Calculated properties

MgZnSiGeO₆ in No. 146 | HSEsol (remark: doubtful: it includes the strain energy of another functional's geometry) | excess enthalpy over a mechanical mixture of R3 MgZnGe₂O₆ and R3 MgZnSi₂O₆: 5.620 meV/atom